DFT results

According to PBE0-D3(BJ)//ωB97X-D3(BJ), the gas-phase dissociative electron attachment e⁻ + TiCpBr3 → TiBr3 + Cp⁻ (remark: not checked against measurements) has a minimum energy thermochemically required for the reaction at 0 K of 1.41 eV.
At the ωB97M-V//r²SCAN+rVV10 level, the reaction O-H* + SiH2I2 → O-SiH2I* + HI (first ligand exchange) on α-cristobalite SiO₂(101) with 4.9 single Si-OH groups per nm² (A = 1.63 nm² per surface cell) (remark: not checked against measurements) shows an energy of adsorption before reaction, with negative values for bound states of -0.54 eV, a net reaction energy including product desorption, from separated reactants to separated products of -0.44 eV, a ΔE_rxn from the separated reactants to the separated products, at the most favourable site found of -0.52 eV, a ΔE_rxn from the separated reactants to the adsorbed products, prior to desorption of -0.71 eV and a desorption energy of the gaseous product of 0.27 eV.
According to PBE0-D3(BJ)//ωB97X-D3(BJ), the gas-phase dissociative ionization e⁻ + AlCpMe2 → AlCpMe + CH3⁺ + 2 e⁻ (remark: not checked against measurements) has a minimum energy thermochemically required for the reaction at 0 K of 13.15 eV.
According to optB88-vdW//rev-vdW-DF2, the reaction Mo((CH3)3CN)2(N(CH3)2)2* → Mo((CH3)3CN)2(N(CH3)2)* + N(CH3)2* on Mo(110) (remark: the same calculation in rev-vdW-DF2 missed its lab check) has an activation energy from the adsorbed reactant of 0.68 eV and an ETS − E(gas-phase reactant) of -4.01 eV.
According to ωB97M-V//r²SCAN+rVV10, the etch step *OH + *OH → *O + H2O(g) (H2O forming from OH and a neighbouring OH; once the site has reacted with 2 HF) on clean α-Al₂O₃(0001) surface (surface area of 1.37 nm² per cell) (remark: not checked against measurements; a better way to the gas may need less; the initial surface may have a lower form) has an effective barrier including desorption, defined as the largest rise from any state to a later state of 2.91 eV.
According to r²SCAN, Sm-doped, O-deficient tetragonal HfO₂ (P42/nmc) with Sm on 12.5% of cation sites and compensating vacancies on 3.12% of O sites (no applied stress, one SQS realization with cell contents Hf₂₈Sm₄O₆₂) (remark: not checked against measurements; the tetragonal cell is distorted, and is tetragonal only on average; nearer to cubic than to tetragonal) has a shortest pseudocubic lattice parameter of 5.126 angstrom, a median of the three pseudocubic lattice parameters of 5.149 angstrom and a longest edge of the pseudocubic cell of 5.156 angstrom.
According to RPBE//rev-vdW-DF2, the NHNH/Ir(111) adsorption system (remark: the same calculation in rev-vdW-DF2 missed its lab check on binding energies) has a harmonic ΔG_ads at 200 °C, 10 Pa of 0.03 eV, a harmonic ΔG_ads at 300 °C, 10 Pa of 0.29 eV and a harmonic ΔG_ads at 400 °C, 10 Pa of 0.54 eV.
At the transition-state theory on r²SCAN+rVV10 level, RuO4 adsorbed on a full inhibitor layer of pyridine (bound by pyridine → pyridine*; 2.5 per nm²), less one molecule per cell, on clean ruthenium (0001) surface (at a gas pressure of 10 Pa, in a 1.57 nm² simulation cell) (remark: not checked against measurements; with estimated vibrations) shows a log10 of the equilibrium fractional coverage of the molecular (non-dissociated) precursor state at 250 °C, ignoring its reactions of 0.0.
According to HSE06 + transition-state theory with r²SCAN prefactors, interstitial H in non-crystalline In-Zn oxide of metal ratio In:Zn = 1:5 (realization no. 1 of the 150-atom cell) (remark: a learned potential made the glass; the activation energy is too high, to judge by measurements) has an effective activation energy of defect diffusion, charge state +1, 100 to 400 °C of 1.25 eV and a log10 of the pre-exponential factor of the diffusion coefficient in cm²/s, q = +1, from 100 to 400 °C of -0.9.
According to r²SCAN + Boltzmann transport with a constant mean free path, LaRuSi (P4/nmm) (r2SCAN structure) (remark: this method missed its lab check; a component's sign depends on the scattering that is assumed) has an ordinary Hall coefficient R0 at 295 K in a weak field parallel to a (negative for electron-like carriers) of 0.357 ×10⁻¹⁰ m³/C, an initial slope dρ_H/dB of the ordinary Hall resistivity at 295 K for B ∥ c (negative if electron-like) of 2.62 ×10⁻¹⁰ m³/C and a direction-averaged initial slope dρ_H/dB of the ordinary Hall resistivity at 295 K (negative if electron-like) of 1.11 ×10⁻¹⁰ m³/C.
According to ωB97M-V//ωB97X-D3(BJ), gaseous GaH(OEt)⁻ (anion of: ethoxohydridogallium) has a spin multiplicity of the ground state of 1.
According to scalar-relativistic r²SCAN, an isolated pair of neutral Fe and Ta atoms (lowest electronic state found, spin-unrestricted) has a ⟨S²⟩ at 0.7 Å of 3.75, a ⟨S²⟩ at 0.8 Å of 0.91, a ⟨S²⟩ at 0.9 Å of 0.86, a ⟨S²⟩ at 1 Å of 0.88, a ⟨S²⟩ at 1.1 Å of 0.91 and a ⟨S²⟩ at 1.2 Å of 0.91.
According to PBEsol, the 1/2⟨111⟩ screw dislocation in V (Im-3m) (Burgers vector 1/2⟨111⟩, line along ⟨111⟩, dipole array with cores 22 Å apart) (remark: not checked against measurements) has a dislocation core energy per unit length (core radius rc = b) of 0.130 eV/Å, a dislocation energy per unit length, including core and elastic contributions of 0.365 eV/Å, a prelogarithmic energy factor of 0.147 eV/Å and a ΔV/L of the dislocation of 0.6 Å³/Å.
According to r²SCAN+rVV10, polar orthorhombic Hf₀.₅Zr₀.₅O₂ (space group 29) with a cation-site Ti fraction of 6.25% ((111)-oriented film at +3% epitaxial strain, biaxial, one Hf₁₅Zr₁₅Ti₂O₆₄ special quasirandom structure, uniform switching through the t-phase) has a V‡ per cation site of 34.15 Å^3 and a computed bandgap energy (at the transition state) of 3.51 eV.
According to HSE06, the Ti_Si defect in 4H-SiC (4H polytype, charge -1, spin 1/2, on the quasi-cubic site of Si, about C1 symmetry, nucleus: Si with 4 C at 1.83 to 1.90 Å, 3.15 Å from the atom with the most spin) (remark: not fully relaxed; sensitive to the k-mesh; the isotropic part lacks core polarization) has a weakest principal silicon-29 hyperfine coupling of -19.7 MHz, a ²⁹Si A-tensor principal component of second-largest magnitude of -20.2 MHz and a ²⁹Si principal hyperfine coupling constant of largest magnitude of -23.5 MHz.
According to HSE06, V_O near the interface of Al₂O₃ with cation-terminated In₀.₅Ga₀.₅As(001) (0.0 Å into the amorphous Al2O3 from interface 2, the lower cation-terminated (001) face of In0.5Ga0.5As against Al2O3, at a site bonded to 1 Al + 1 Ga + 1 In) (remark: one site in one model) has a spin-only total magnetic moment of the supercell, charge state +2 of 0.00 Bohr magnetons and a shortest interatomic distance across the vacant site, Al-Ga, for charge state q = +2 of 3.31 angstrom.
At the harmonic transition-state theory on RPBE//rev-vdW-DF2 level, the reaction HfNBr* + H* → HfN* + HBr* on Hf/N-terminated HfN(100) (remark: the program warned about an electronic state; freeing the products takes more than this barrier; only an estimate, as no saddle converged; a reactant or product has no intact minimum) shows a 200 °C forward rate constant per site at unit coverages, log10(k/s⁻¹) of -18.1, a 300 °C forward rate constant per site at unit coverages, log10(k/s⁻¹) of -12.5 and a 400 °C forward rate constant per site at unit coverages, log10(k/s⁻¹) of -8.6.
At the HSE06 level, a Fᵢ-Fᵢ pair in c-In₂O₃ (charge -1, spin 1/2, about C1 symmetry, nucleus: In with 1 F at 2.16 Å and 6 O at 2.16 to 2.26 Å, 2.16 Å from the atom with the most spin) (remark: the isotropic part lacks core polarization) shows a ¹¹⁵In hyperfine A-tensor eigenvalue with the smallest absolute value of -67.4 MHz, a ¹¹⁵In A-tensor principal component (middle in magnitude) of -69.7 MHz and an A(¹¹⁵In) principal value (largest in magnitude) of -73.2 MHz.
At the r²SCAN + Landauer transport level, the bcc W(001)/O/bcc W(001) junction with 14.9 O atoms per nm² (bottom-up layer sequence, 0° between close-packed rows) (remark: this method missed its lab check on sharp joins of pure metals; an idealized interface; it has moments that may be an artifact) shows a resistance–area product (RA) of 3.94 fΩ m², a mean electron reflection probability of 77.7 % and an areal Landauer conductance of 0.1974 ×10¹⁵ S/m².
At the CCSD(T)//ωB97X-D3(BJ) level, the gas-phase dissociative ionization e⁻ + BH2(tBu) → BH2 + tBu⁺ + 2 e⁻ (remark: not checked against measurements) shows a minimum energy thermochemically required for the reaction at 0 K of 10.90 eV.
At the LC-ωPBE-D3(BJ)/SMD//B3LYP-D4 level, H₃O⁺-mediated Ga–As bond hydrolysis in Ga(OH)₂(H₂O)–AsH₂ (GaAs cluster model) in aqueous solution (no further explicit waters, etchant at 1 mol/L, hydrolysis) (remark: this method missed its lab check; includes the metal's uptake of water; the metal may hold too few waters; with so few waters the separated reactants lie too high, so the etchant seems too reactive) shows a G(reactant complex) − G(separated reactants) at 25 °C of -61.7 kJ/mol, a Gibbs energy at 25 °C of the hydrogen-transfer transition state TS1 with respect to the infinitely separated reactants of 0.9 kJ/mol, a G_rel of the intermediate (bond retained, no new ligand but H₂O on the metal, T = 25 °C, isolated reactants as zero) of -52.6 kJ/mol, a Gibbs free energy change ΔG on going from the separated reactants to the second TS (Ga–As scission) at 25 °C of -34.8 kJ/mol and a G_rel of the product complex (25 °C, reference: infinitely separated reactants) of -38.8 kJ/mol.
At the harmonic transition-state theory on rev-vdW-DF2 level, the splitting of surface-bound SiH₄ into surface-bound SiH₃ and H on the Co/Si-terminated (100) face of CoSi already carrying 20.5 adsorbed cobalt atoms per square nanometer (in-plane cell area 1.17 nm²) (remark: this method missed its lab check on clean surfaces' barriers; it may split as it lands; the barrier may be too low, as DFT didn't follow the whole path) shows a log10 of the forward rate coefficient in s⁻¹ at 200 °C of 12.6, a log10 of the forward rate coefficient in s⁻¹ at 300 °C of 12.6 and a log10 of the forward rate coefficient in s⁻¹ at 400 °C of 12.6.
At the ωB97M-V//ωB97X-D3(BJ) level, a ligand-exchange intermediate for WO₂Cl₂(g) + BH₃(g) → WH(O)₂Cl(g) + BH₂Cl(g) (singlet spin state, old bonds retained alongside the new) (remark: not checked against measurements) shows an enthalpy at 298 K with respect to the infinitely separated reactants of -41.8 kJ/mol.
According to r²SCAN + spin-orbit coupling, HfCu₂P₂ (#164) (r2SCAN-optimized geometry) has a ballistic-limit conductance per cross-sectional area, current crossing the (0001) plane of 0.182 ×10¹⁵ S/m², a ballistic-limit conductance per cross-sectional area, current crossing the (101̄0) plane of 0.145 ×10¹⁵ S/m², a ballistic-limit conductance per cross-sectional area, current crossing the (112̄0) plane of 0.141 ×10¹⁵ S/m² and a ballistic-limit conductance per cross-sectional area, current crossing the (101̄1) plane of 0.151 ×10¹⁵ S/m².
At the r²SCAN+rVV10//rev-vdW-DF2 level, CH2NH2 adsorbed on Si-terminated PtSi(011) (axes b < a < c) (remark: the same calculation in rev-vdW-DF2 missed its lab check) shows a formation energy E_f with respect to gaseous CH₄, NH₃ and H₂ of 0.08 eV.
At the r²SCAN+rVV10 on rescaled PBEsol geometries level, cleavage on the (0001) plane of Co (P63/mmc) (cut between atomic planes 1.98 Å apart) (remark: not checked against measurements) shows a work of cleavage into two relaxed (1×1) surfaces of 5.08 J/m^2, a rigid decohesion energy (sum over both surfaces, no relaxation) of 5.26 J/m^2 and a σ_max of the rigid traction–separation curve (estimated at the PBEsol peak position) of 36.6 GPa.
According to r²SCAN+rVV10, the reaction Ga(hfac)3* → Ga(hfac)3(g) at the added Ga atom (originally bonded to 6 F) on GaF₃ (011̄2) with one GaF₃ unit added (surface area of 2.01 nm² per cell) (remark: not checked against measurements; a state may be metastable) has an energy to desorb the etch product of 2.65 eV.
According to HSE06, the B_Si defect in sinoite (Si₂N₂O) (charge 0, spin 1/2, about C1 symmetry, nucleus: N with 1 B at 1.70 Å and 2 Si at 1.79 to 1.81 Å, with the most spin) has an a_iso(¹⁴N) of 29.9 MHz, a dipolar hyperfine coupling T of ¹⁴N (A∥ = A_iso + 2T) of 37.9 MHz, a ¹⁴N nuclear quadrupole coupling constant of 3.94 MHz, a η_EFG of 0.04, a local spin population from Voronoi analysis of 0.796 electrons and an atomic s spin population ρs (PAW sphere) of 0.021 electrons.
According to r²SCAN+rVV10, a 6-atom Au nanocluster on a single-layer 1T-HfS₂ nanosheet (most stable configuration found, no reaction with the surface) (remark: this method missed its lab check; rests on an intact structure that is metastable against reacting with the surface) has an Eb/n relative to isolated adatoms (positive = attractive) of 1.27 eV and an E_(N−1) + E1 − EN (adsorbed clusters and isolated adatom) of 1.55 eV.
According to ωB97M-V without VV10//ωB97X-D3(BJ), gaseous AlMe(CF3) (name: methyl(trifluoromethyl)aluminium) (remark: not checked against measurements) has a mean static electronic polarisability of 9.82 Å^3.
At the HSE06 at r²SCAN's lattice level, the Hᵢ defect in A-type La₂O₃ (charge +1, Cs symmetry, local vibrational mode: the 3rd highest of 3, a bend or wag of H across its bond to O) (remark: its lab check passed, but had no case like this; the structure may be metastable in r2SCAN; may lie within the host's longitudinal optical band) shows a harmonic wavenumber ν̃ of 618 cm⁻¹.
At the HSE06-D3(BJ)//r²SCAN+rVV10 level, the reaction Al* + F* + CH3OH(g) → Al(OCH3)* + HF(g) at a top Al atom (originally bonded to 4 F and 2 O) on amorphous AlOF model (1.39 nm² cell of a rebuilt version of the surface) (remark: not checked against measurements; one site of one small amorphous model) shows a reaction energy ΔE for taking up the ligand of 0.02 eV.